First-principles data

DFT (PBEsol) run on orthorhombic BaIrIn2 (Cmcm), (001)-oriented surface, slab thickness = 16.1 Å finished: surface energy per unit area = 0.89 J/m2
r2SCANh run on orthorhombic Cs2MgPb (Cmcm) finished: theoretical largest eigenvalue gap in the neighborhood of the Fermi level = 0.708 eV, theoretical E_LUMO − E_HOMO = 0.708 eV
r2SCAN+D3(BJ) run on ZrReSe4 (P-1) finished: density of states N(E) averaged over approximately EF ± 0.4 eV = 0.446 states/eV per atom
HSE06 hybrid DFT run on RbLiCl2 (Cmcm) finished: E_f = -2.02 eV/atom
rev-vdW-DF2 run on orthorhombic Sc4ZnPt7 (Imm2), middle pair finished: density of states N(E) averaged over approximately EF ± 0.4 eV = 0.327 states/eV per atom
DFT (PBEsol) run on CuPdBiSe3 (P212121), (001) surface, 13.3 Å film finished: surface energy per unit area = 0.28 J/m2
r2SCAN meta-GGA run on CrNi3 (P4/mmm), neutral Ni vacancy (next to 12 Ni), 36-atom cell finished: density of states N(E) averaged over approximately EF ± 0.4 eV = 1.419 states/eV per atom
PET-MAD-S 1.6 (machine-learned potential) run on rhombohedral Ge11Si (R3), neutral Si vacancy, supercell size: 48 atoms, chemical potential limit: Si-rich finished: E_f = 2.43 eV
r2SCAN meta-GGA run on tetragonal ordered W0.75Mo0.25 (P4/nmm), (100)-oriented surface, slab thickness = 4.7 Å finished: theoretical band gap = 0.00 eV
DFT (PBEsol) run on trigonal Hf4Cr2CN5 (P-3m1), neutral C vacancy, periodic cell with 48 atoms finished: density of states N(E) averaged over approximately EF ± 0.4 eV = 0.345 states/eV per atom, DOS spin polarization near EF = 7.12 %, total spin magnetic moment of the cell = 18.73 Bohr magnetons, largest local spin magnetic moment μ_spin = 2.123 Bohr magnetons
r2SCAN meta-GGA run on monoclinic Y6PSe3S2 (C2/m), (010)-oriented surface, slab thickness = 11.8 Å finished: density of states N(E) averaged over approximately EF ± 0.2 eV = 0.410 states/eV per atom
DFT (PBEsol) run on monoclinic Ti5Ru6Zn (C2/m) finished: cell length a = 7.451 Å, cell length b = 12.80 Å, lattice parameter c = 4.290 Å
PET-MAD-S 1.6 (machine-learned potential) run on Nb2Rh5Pt5 (C2/m), (100) surface, 5.2 Å film finished: surface energy per unit area = 2.35 J/m2
HISS+SOC run on PbGeI4 (C2/m), sheet, 1 layer finished: theoretical minimum direct energy gap = 3.066 eV
r2SCAN meta-GGA run on orthorhombic La3InGe (Fmmm), Zn incorporated on the In sublattice, on 1 of 6 sublattice sites finished: cell length a = 7.383 Å, cell length b = 9.624 Å, lattice parameter c = 16.71 Å, ⟨dNN⟩ at the dopant site = 2.752 Å, ΔV/V (per-atom volumes) = -1.026 %
r2SCAN meta-GGA run on monoclinic Mo3Cu4Al4 (Cm), neutral Cu vacancy (site 1 of 4), periodic cell with 33 atoms finished: average outward displacement of the defect's nearest neighbors = -0.007 Å, maximum displacement of a host atom from its unrelaxed position = 0.086 Å
PET-OMat-S (machine-learned potential) run on trigonal ZrNb2CN2 (P-3m1), (10-10)-oriented surface, slab thickness = 5.5 Å finished: surface energy per unit area = 2.21 J/m2
r2SCAN meta-GGA run on rhombohedral ordered CdS0.6Te0.4 (R3m), (11-20)-oriented surface, slab thickness = 8.6 Å finished: EA = 4.02 eV
DFT (PBEsol) run on LiMnPO4 (Cmcm), Cu substituting for Mn, 1 in 4 (remark: not the ground state) finished: cell length a = 5.591 Å, cell length b = 8.201 Å, lattice parameter c = 6.203 Å, average bond length at the dopant site (6 nearest neighbors) = 2.171 Å, ΔV/V (per-atom volumes) = -1.790 %
r2SCAN meta-GGA run on monoclinic In6P5As (C2), (100)-oriented surface, slab thickness = 12.5 Å finished: theoretical minimum direct energy gap = 1.300 eV
HSE06 hybrid DFT run on monoclinic Ba2V3O9 (P21), Ti incorporated on the vanadium sublattice (site 3 of 3), on 1 of 6 sublattice sites finished: cell length a = 8.487 Å, cell length b = 5.884 Å, lattice parameter c = 9.388 Å, ⟨dNN⟩ at the dopant site = 1.732 Å, ΔV/V (per-atom volumes) = 0.695 %
rVV10 run on Ca2PbBr6 (C2/m), sheet, 1 layer finished: energy of cleavage = 0.21 J/m2
r2SCAN+D3(BJ)-ATM run on LaCu3Ge2 (P63/mmc), Si substituting for Ge, 1 in 12 finished: density of states N(E) averaged over approximately EF ± 0.4 eV = 0.379 states/eV per atom
r2SCAN-L run on Cu4In3AlSe8 (P1), Sn substituting for In (site 3 of 3), 1 in 6 (remark: doubtful: it includes the strain energy of another functional's geometry) finished: substitutional energy = 1.23 eV